alpha-Al$_2$O$_3$ (space group R-3c, no. 167), substitutional nickel on the aluminum site, defect charge +1, concentration 1e20 cm⁻³, carrier-phonon scattering not included
functional: PBEsol (partly with r2SCAN force constants) + T-matrix and Boltzmann transport
remark: the same calculation in r2SCAN missed its lab check on dopants that give free carriers
mode-averaged phonon scattering rate at 2 THz due solely to defect-induced mass disorder: 0.12 ns⁻¹
mode-averaged phonon scattering rate at 3 THz due solely to defect-induced mass disorder: 0.80 ns⁻¹
mode-averaged phonon scattering rate at 4 THz due solely to defect-induced mass disorder: 3.7 ns⁻¹
mode-averaged phonon scattering rate at 6 THz due solely to defect-induced mass disorder: 64 ns⁻¹
mode-averaged phonon scattering rate at 8 THz due solely to defect-induced mass disorder: 70 ns⁻¹
mode-averaged phonon scattering rate at 12 THz due solely to defect-induced mass disorder: 31 ns⁻¹

zinc-blende InP (space group F-43m, no. 216), substitutional sodium on the indium site, defect charge -2, concentration 1e20 cm⁻³, carrier-phonon scattering not included
functional: r2SCAN + T-matrix and Boltzmann transport
remark: this method missed its lab check on dopants that give free carriers
mode-averaged phonon scattering rate at 0.5 THz due solely to defect-induced mass disorder: 0.031 ns⁻¹
mode-averaged phonon scattering rate at 1 THz due solely to defect-induced mass disorder: 0.56 ns⁻¹
mode-averaged phonon scattering rate at 1.5 THz due solely to defect-induced mass disorder: 3.6 ns⁻¹
mode-averaged phonon scattering rate at 2 THz due solely to defect-induced mass disorder: 17 ns⁻¹
mode-averaged phonon scattering rate at 3 THz due solely to defect-induced mass disorder: 92 ns⁻¹

bixbyite In$_2$O$_3$ (space group Ia-3, no. 206), substitutional iron on the indium site, S6-symmetric In site, charge +2, 3 unpaired electrons, no free-carrier scattering, 1e20 defects/cm³
functional: r2SCAN + T-matrix and Boltzmann transport
remark: this method missed its lab check on dopants that give free carriers; leaves out scattering by the defect's spin or reorientation; the change in the bonds probably reaches beyond the atoms calculated
mode-averaged phonon scattering rate at 0.5 THz due solely to defect-induced mass disorder: 0.0041 ns⁻¹
mode-averaged phonon scattering rate at 1 THz due solely to defect-induced mass disorder: 0.062 ns⁻¹
mode-averaged phonon scattering rate at 1.5 THz due solely to defect-induced mass disorder: 0.32 ns⁻¹
mode-averaged phonon scattering rate at 2 THz due solely to defect-induced mass disorder: 1.1 ns⁻¹
mode-averaged phonon scattering rate at 3 THz due solely to defect-induced mass disorder: 10 ns⁻¹
mode-averaged phonon scattering rate at 4 THz due solely to defect-induced mass disorder: 23 ns⁻¹

bromellite (BeO), substitutional nitrogen on the oxygen site, 1 × 10²⁰ cm⁻³ neutral defects, each with 1 unpaired spin
functional: PBEsol (partly with r2SCAN force constants) + T-matrix and Boltzmann transport
remark: the same calculation in r2SCAN missed its lab check; leaves out scattering by the defect's spin or reorientation
mode-averaged phonon scattering rate at 3 THz due solely to defect-induced mass disorder: 0.0025 ns⁻¹
mode-averaged phonon scattering rate at 4 THz due solely to defect-induced mass disorder: 0.0081 ns⁻¹
mode-averaged phonon scattering rate at 6 THz due solely to defect-induced mass disorder: 0.043 ns⁻¹
mode-averaged phonon scattering rate at 8 THz due solely to defect-induced mass disorder: 0.16 ns⁻¹
mode-averaged phonon scattering rate at 12 THz due solely to defect-induced mass disorder: 1.3 ns⁻¹
mode-averaged phonon scattering rate at 16 THz due solely to defect-induced mass disorder: 1.8 ns⁻¹

B1 MgO, substitutional silver on the magnesium site, defect charge -1, concentration 1e20 cm⁻³, carrier-phonon scattering not included
functional: HSE06 (partly with r2SCAN force constants) + T-matrix and Boltzmann transport
remark: the same calculation in r2SCAN missed its lab check on dopants that give free carriers
mode-averaged phonon scattering rate at 2 THz due solely to defect-induced mass disorder: 1.7 ns⁻¹
mode-averaged phonon scattering rate at 3 THz due solely to defect-induced mass disorder: 19 ns⁻¹
mode-averaged phonon scattering rate at 4 THz due solely to defect-induced mass disorder: 250 ns⁻¹
mode-averaged phonon scattering rate at 6 THz due solely to defect-induced mass disorder: 80 ns⁻¹
mode-averaged phonon scattering rate at 8 THz due solely to defect-induced mass disorder: 29 ns⁻¹
mode-averaged phonon scattering rate at 12 THz due solely to defect-induced mass disorder: 21 ns⁻¹

4H-SiC, substitutional platinum on the carbon site, 4H, C(k) site, q = +2, defect concentration 1×10²⁰ cm⁻³, free-carrier scattering neglected
functional: r2SCAN + T-matrix and Boltzmann transport
remark: this method missed its lab check on dopants that give free carriers
mode-averaged phonon scattering rate at 2 THz due solely to defect-induced mass disorder: 5.1 ns⁻¹
mode-averaged phonon scattering rate at 3 THz due solely to defect-induced mass disorder: 68 ns⁻¹
mode-averaged phonon scattering rate at 4 THz due solely to defect-induced mass disorder: 840 ns⁻¹
mode-averaged phonon scattering rate at 6 THz due solely to defect-induced mass disorder: 140 ns⁻¹
mode-averaged phonon scattering rate at 8 THz due solely to defect-induced mass disorder: 62 ns⁻¹
mode-averaged phonon scattering rate at 12 THz due solely to defect-induced mass disorder: 80 ns⁻¹

alpha-Ga$_2$O$_3$ (space group R-3c, no. 167), substitutional aluminum on the gallium site, defect conc. 1E20/cm³, charge 0
functional: PBEsol (partly with r2SCAN force constants) + T-matrix and Boltzmann transport
remark: the same calculation in r2SCAN missed its lab check
mode-averaged phonon scattering rate at 1.5 THz due solely to defect-induced mass disorder: 0.098 ns⁻¹
mode-averaged phonon scattering rate at 2 THz due solely to defect-induced mass disorder: 0.32 ns⁻¹
mode-averaged phonon scattering rate at 3 THz due solely to defect-induced mass disorder: 1.8 ns⁻¹
mode-averaged phonon scattering rate at 4 THz due solely to defect-induced mass disorder: 9.3 ns⁻¹
mode-averaged phonon scattering rate at 6 THz due solely to defect-induced mass disorder: 34 ns⁻¹
mode-averaged phonon scattering rate at 8 THz due solely to defect-induced mass disorder: 40 ns⁻¹

GaSb-I, substitutional hydrogen on the antimony site, q = -2, H relaxed into a vacancy–H_i-like complex, phonon–electron scattering omitted, n$_{def}$ = 1 × 10^20 cm^-3
functional: PBEsol (partly with r2SCAN force constants) + T-matrix and Boltzmann transport
remark: the same calculation in r2SCAN missed its lab check on dopants that give free carriers; from a small supercell, whose images affect the defect strongly; the host's gap nearly or wholly closes in this functional; rough, as an atom is too loosely held to be harmonic
mode-averaged phonon scattering rate at 0.5 THz due solely to defect-induced mass disorder: 0.062 ns⁻¹
mode-averaged phonon scattering rate at 1 THz due solely to defect-induced mass disorder: 1.1 ns⁻¹
mode-averaged phonon scattering rate at 1.5 THz due solely to defect-induced mass disorder: 9.4 ns⁻¹
mode-averaged phonon scattering rate at 2 THz due solely to defect-induced mass disorder: 37 ns⁻¹
mode-averaged phonon scattering rate at 3 THz due solely to defect-induced mass disorder: 21 ns⁻¹

wurtzite ZnO (space group P6$_3$mc, no. 186), substitutional yttrium on the zinc site, defect charge +1, concentration 1e20 cm⁻³, carrier-phonon scattering not included
functional: r2SCAN + T-matrix and Boltzmann transport
remark: this method missed its lab check on dopants that give free carriers
mode-averaged phonon scattering rate at 1.5 THz due solely to defect-induced mass disorder: 0.15 ns⁻¹
mode-averaged phonon scattering rate at 2 THz due solely to defect-induced mass disorder: 0.65 ns⁻¹
mode-averaged phonon scattering rate at 3 THz due solely to defect-induced mass disorder: 7.3 ns⁻¹
mode-averaged phonon scattering rate at 4 THz due solely to defect-induced mass disorder: 6.5 ns⁻¹

wurtzite GaN (space group P6$_3$mc, no. 186), substitutional iron on the gallium site, 1 × 10^20 defects per cm^3, each with charge +1 and 4 unpaired electrons, no phonon scattering by free carriers
functional: r2SCAN + T-matrix and Boltzmann transport
remark: this method missed its lab check on dopants that give free carriers; leaves out scattering by the defect's spin or reorientation; sensitive to a small gap between the defect's levels
mode-averaged phonon scattering rate at 1 THz due solely to defect-induced mass disorder: 0.0018 ns⁻¹
mode-averaged phonon scattering rate at 1.5 THz due solely to defect-induced mass disorder: 0.0092 ns⁻¹
mode-averaged phonon scattering rate at 2 THz due solely to defect-induced mass disorder: 0.030 ns⁻¹
mode-averaged phonon scattering rate at 3 THz due solely to defect-induced mass disorder: 0.18 ns⁻¹
mode-averaged phonon scattering rate at 4 THz due solely to defect-induced mass disorder: 0.87 ns⁻¹
mode-averaged phonon scattering rate at 6 THz due solely to defect-induced mass disorder: 6.2 ns⁻¹

tetragonal rutile SnO$_2$, substitutional carbon on the tin site, 1×10²⁰ cm⁻³ neutral defects, carbon relaxed off-site into a vacancy–interstitial-like configuration
functional: r2SCAN + T-matrix and Boltzmann transport
remark: this method missed its lab check
mode-averaged phonon scattering rate at 1.5 THz due solely to defect-induced mass disorder: 0.56 ns⁻¹
mode-averaged phonon scattering rate at 2 THz due solely to defect-induced mass disorder: 1.8 ns⁻¹
mode-averaged phonon scattering rate at 3 THz due solely to defect-induced mass disorder: 9.0 ns⁻¹
mode-averaged phonon scattering rate at 4 THz due solely to defect-induced mass disorder: 29 ns⁻¹
mode-averaged phonon scattering rate at 6 THz due solely to defect-induced mass disorder: 63 ns⁻¹
mode-averaged phonon scattering rate at 8 THz due solely to defect-induced mass disorder: 38 ns⁻¹

wurtzite AlN (space group P6$_3$mc, no. 186), substitutional selenium on the nitrogen site, defect charge -1, concentration 1e20 cm⁻³, carrier-phonon scattering not included
functional: r2SCAN + T-matrix and Boltzmann transport
remark: this method missed its lab check on dopants that give free carriers
mode-averaged phonon scattering rate at 2 THz due solely to defect-induced mass disorder: 0.79 ns⁻¹
mode-averaged phonon scattering rate at 3 THz due solely to defect-induced mass disorder: 5.5 ns⁻¹
mode-averaged phonon scattering rate at 4 THz due solely to defect-induced mass disorder: 29 ns⁻¹
mode-averaged phonon scattering rate at 6 THz due solely to defect-induced mass disorder: 200 ns⁻¹
mode-averaged phonon scattering rate at 8 THz due solely to defect-induced mass disorder: 60 ns⁻¹
mode-averaged phonon scattering rate at 12 THz due solely to defect-induced mass disorder: 88 ns⁻¹